Calculated properties

| Compound | Symmetry | Case | Functional | Remark | Result |
|---|---|---|---|---|---|
| tetragonal Rh2PtIn | I4/mmm | (1 0 0) surface, 4.0 Å film | MS-B86bl | - | DOS within ~0.2 eV of E_F 1.425 states/eV per atom |
| hexagonal Ni3AgIn2 | P-6m2 | neutral nickel vacancy (V_{Ni}), 36-atom cell | r2SCAN meta-GGA | - | avg. 1NN radial relaxation around the defect (+ outward, − inward) -0.025 Å; maximum host-atom displacement Δr_max 0.119 Å |
| monoclinic LaPd2F8 | C2/m | - | HSE06 hybrid DFT | doubtful: a missing or small moment may come from starting with too little spin, or none | DOS within ~0.4 eV of E_F 0.203 states/eV per atom |
| rhombohedral Nb3N2 | R-3c | - | mBEEF | - | DOS within ~0.2 eV of E_F 0.499 states/eV per atom |